At the HSE06 level, RuSr3NaO6 (space group R-3c) (remark: not the ground state) shows a calculated largest gap near EF of 2.466 eV, a calculated energy separation between the highest filled and lowest empty states of 2.466 eV and a max. atomic spin moment ms of 1.866 μB.